Compound	Space group	Case	Theory	Remark	Result
gas-phase ion-pair formation e⁻ + Ni(CO)2(thf) → Ni(CO)2⁻ + THF⁺ + e⁻	-	thf: tetrahydrofuran	r²SCAN-D4//ωB97X-D3(BJ)	not checked against measurements; the double hybrid and the other functionals disagree	Eth (thermochemical, 0 K) 9.09 eV
beta-N4Si3	No. 176	Sb-for-Si substitution, overall spin moment 1 μB when the defect charge is -2, 0 μB when it is -3	HSE	it has rearranged away from the named sites; such energies were too low in their lab check	vertical absorption energy for exciting an electron from the defect at charge -3 to the conduction band 2.10 eV; vertical emission energy for radiative hole capture at charge state -3 3.67 eV
bare (10-10) facet of hexagonal wurtzite ZnO	-	Cl atom (bonded to 2 Zn of the surface) of the adsorbed product of the step MoO2Cl* → MoO2* + Cl* (earlier: MoO2Cl2 dissociates at its bond to Cl), coverage 0.75 × 10¹⁴ cm⁻²	HSE06 ΔSCF on r²SCAN+rVV10 geometries	not checked against measurements; the product may have lower forms	Cl 2p3/2 CLS vs. Mo-bonded Cl in gas-phase MoO2Cl2 -2.92 eV
PH3 adsorbed on bare C54-TiSi2(001)	-	coverage 0.64 per nm², reacted: split into PH2 (on Si and Ti) and H (on Si and Ti), 1 P-H bond opened	rev-vdW-DF2	not checked against measurements; the thin slab distorts; the surface is metastable, as it has a lower form; other products may be lower	reaction energy for chemisorption from the gas, with reaction at the surface (negative = exothermic) -1.38 eV
the gas-phase dissociative ionization e⁻ + FeI(CO) → Fe(CO) + I⁺ + 2 e⁻	-	-	r²SCAN-D4//ωB97X-D3(BJ)	not checked against measurements; includes a large, rough spin-orbit shift; a ground state's spin is unsure	Eth (thermochemical, 0 K) 14.03 eV
ordinary near-interfacial Si-Si bond in atomistic model 2 of SiO2 on a Si(001) substrate	-	1.9 Å into the Si from interface 1, total charge 0, reaction: Si-Si + H2O → Si-OH + H-Si	HISS + transition-state theory with a kT/h prefactor	one path at one site in one model; not checked against measurements	log10 of the zero-point-energy-corrected forward reaction frequency in Hz (s⁻¹) at 125 °C -10.0; log10 of the zero-point-energy-corrected forward reaction frequency in Hz (s⁻¹) at 400 °C -0.4; log10 kr (s⁻¹, ZPE-corrected, T = 125 °C) -18.2; log10 kr (s⁻¹, ZPE-corrected, T = 400 °C) -5.3
CH3CH2NHCH3 adsorbed on Ir(111)	-	-	rev-vdW-DF2	-	shortest adsorbate-to-substrate N–Ir bond distance 2.20 Å; internal C-C bond length of the adsorbate 1.51 Å; length of the longest C-N bond within the adsorbed species 1.50 Å
amorphous oxide of Ga and Zn in the atomic ratio 1:2	-	O atom (bonded to 3 Ga; 2.58 Å from the defect) at an O vacancy (charge 0; the missing O was bonded to 1 Ga and 2 Zn; nearest metals Ga at 1.5 Å, Zn at 1.6 Å, Zn at 2.0 Å, Ga at 3.1 Å and Zn at 3.6 Å)	LAK on r²SCAN geometries	such values missed their lab check; a learned potential made the glass	¹⁷O quadrupolar coupling constant C_Q 4.19 MHz
molybdenum cluster (n = 6) on a bare TaC(100) substrate	-	most stable structure located, not reacted with the substrate	r²SCAN+rVV10	this method missed its lab check; a larger cell may hold a lower, longer shape	binding energy per atom relative to isolated adatoms (positive = bound) 1.66 eV; E_(N−1) + E1 − EN (adsorbed clusters and isolated adatom) 2.23 eV; excess energy per atom relative to the bulk metal 1.32 eV; Eb = (E_slab + n E_atom − E_cluster/slab)/n 4.66 eV; E_4 + E_2 − EN (adsorbed clusters, N the total number of atoms) 1.73 eV; E_3 + E_3 − EN (adsorbed clusters, N the total number of atoms) 3.02 eV
Al	No. 225	suspended (110)-oriented film, 0.71 nm in thickness,, 5-monolayer film, J ∥ [001], 300 K	r²SCAN	not checked against measurements	width-normalised Sharvin conductance GSh/W 9.44 G₀/nm; ballistic conductance per unit area 1.04 ×10¹⁵ S/m²; ballistic conductance per unit area normalised by its bulk value 0.703; conductivity relative to bulk at the same constant relaxation time 0.646
GaInO4Zn	No. 10	F-for-O substitution paired with a N-for-O substitution, ordered cation arrangement, most stable geometry at each charge q	HSE	its two charges lie on unlike sites or axes; not checked against measurements	(+/0) charge transition level above the VBM 1.59 eV; ∂(ε(+1/0) − E_VBM)/∂P -25 meV/GPa; pressure derivative of the (+1/0) level depth below the conduction-band minimum 48 meV/GPa
amorphous indium gallium zinc oxide with an atomic ratio of In:Ga:Zn = 1:3:2	-	O atom (bonded to 2 In and 1 Ga; 2.46 Å from the defect) at interstitial H (charge +1; as a hydroxyl; nearest metals Zn at 2.4 Å, Zn at 2.5 Å, In at 2.6 Å, Ga at 2.6 Å and In at 2.7 Å)	r²SCAN	not checked against measurements; a learned potential made the glass; without the cell's charged background, about 0.2 eV higher per unit of positive charge; with the core hole its sign may differ	initial-state contribution to the O 1s binding energy shift from the average over O atoms in the defect-free film -0.38 eV; initial-state oxygen 1s core-electron binding energy minus that of the same atom without the defect 0.17 eV
the aqueous cleavage of the In-N bond of [In(OH)3-NH2]⁻ (a cluster model of InN in an alkali) by HF2⁻	-	3 further explicit waters, etchant at 1 mol/L, a path on which the metal first binds the new group	r²SCAN-D4/SMD//B3LYP-D4	this method missed its lab check; continuum solvation is poor at so high a charge; includes the metal's uptake of water; the metal may hold too few waters	ΔG(separated reactants → product complex) at 25 °C -70.9 kJ/mol
antipolar orthorhombic (Pbca) ZrO2 co-doped with 6.25 cat.% Lu and 6.25 cat.% Nb	-	fully relaxed Zr28Lu2Nb2O64 supercell, one special quasi-random structure	GGA-PBEsol	not checked against measurements	relative energy (polar Pca2_1 phase = 0) -10.5 meV per formula unit
reaction acac* → CH3C(O)CHC(CH2)O* + H* on Al/Sc-terminated Al3Sc(111)	-	acac: acetylacetonate	harmonic transition-state theory on rev-vdW-DF2	this method missed its lab check on barriers	log10(kf/s⁻¹) at 200 °C 5.8; log10(kf/s⁻¹) at 300 °C 7.0; log10(kf/s⁻¹) at 400 °C 7.8; log10 of the reverse rate constant in s⁻¹ at 300 °C, per site at unit coverages 5.6
the gas-phase ligand exchange WF6 + SiH3N(CH3)2 → W(N(CH3)2)F5 + SiH3F	-	-	r²SCAN-D4//ωB97X-D3(BJ)	not checked against measurements	enthalpy change of the reaction at 298 K -58.9 kJ/mol
NiSi2	No. 225	suspended (111)-oriented film, 1.86 nm in thickness,, 18-atomic-layer slab, Si-terminated on both sides, unrelaxed spacing of 0.78 Å to the subsurface Ni layer	r²SCAN	this method missed its lab check on elements' work functions	electron work function 4.67 eV
gaseous HfCl4(CO)	-	name: carbonyltetrachlorohafnium	ωB97M-V//ωB97X-D3(BJ)	-	Cl 3p component of the MO emptied upon vertical ionization 98 %; √⟨r²⟩ of the orbital emptied upon vertical ionization 2.2 Å
Cu (111), bare	-	reaction SiH2I2 → SiHI2* + H*, at a gas pressure of 10 Pa, in a 0.88 nm² simulation cell	transition-state theory on rev-vdW-DF2//r²SCAN+rVV10	this method missed its lab check on sticking probabilities; the adsorbed molecule has a nearly broken bond; with estimated vibrations	log10[k(250 °C)/s⁻¹] for the adsorbed precursor state reacting 2.0
otherwise uncovered (110) surface of AlAs	-	reaction PH3(g) + CH3* → PH2* + CH4(g) (exchange with a surface group; the molecule's H atom bonds to the surface group's C atom, and the rest of the molecule stays on the surface) at a surface Al atom, with an H-terminated As neighbour, 1.36 nm² supercell	HSE06-D3(BJ)//r²SCAN+rVV10	not checked against measurements	adsorption energy before reaction, E(adsorbed) − E(separated) -1.28 eV; reaction energy ΔE, separated reactants → separated products -0.71 eV; E(adsorbed products) − E(separated reactants), before desorption -1.04 eV; desorption energy of the gaseous product 0.33 eV
Ru(EtCp)2 adsorbed on TiN(111), with a full layer of O in the places of the next N, and H on one O in three	-	molecular adsorption, coverage 0.62 nm⁻²	r²SCAN+rVV10	not checked against measurements; an idealized termination	E_slab+ads − E_slab − E_ads,free -1.18 eV
CZr	No. 225	Ru diffusion via vacancies, replacing carbon, with a carbon-site vacancy as its partner	RPBE on r²SCAN geometries	not checked against measurements	impurity–vacancy binding energy (positive if attractive) 0.61 eV
AlOs	No. 221	V_Os–N complex, nitrogen with 2 Al and 3 Os in its coordination shell	r²SCAN	-	smallest ħω of the three localized N modes in a rigid host lattice 57 meV; second-lowest of the three local vibrational mode energies of N (host atoms fixed) 67 meV; energy of the highest of the three local vibrational modes of N in a frozen host lattice 101 meV
the aqueous conversion of [SnF3(H2O)3]⁺ (octahedral, singlet) to [SnF3(H2O)4]⁺ (pentagonal bipyramidal, singlet)	-	balanced by liquid water	ωB97M-V/SMD//B3LYP-D4 with no outer waters	not checked against measurements	standard-state Gibbs free energy change (25 °C) 22.5 kJ/mol